4H-CSi [No. 186], substitutional iron impurity at the silicon site, 4H polytype, charge 0, spin 2, on the hexagonal site of Si, about Cs symmetry, nucleus: C with 3 Si at 1.85 to 1.86 Å and 1 Fe at 1.98 Å, 1.98 Å from the atom with the most spin
functional: DD-PBE0 on HSE06 geometries
isotropic HFCC for ¹³C: 6.31 MHz
b(¹³C) (where A∥ = a + 2b): 4.19 MHz
net unpaired spin inside the atomic Voronoi polyhedron: 0.168 electrons